DFT results

grain-boundary diffusion of Al vacancies along the Σ3 (112)[1-10] symmetric tilt boundary of CsCl-type RuAl by r2SCAN meta-GGA (remark: not checked against measurements; not relaxed in its magnetic state) => defect formation energy at the boundary minus that of the same defect in bulk RuAl -1.18 eV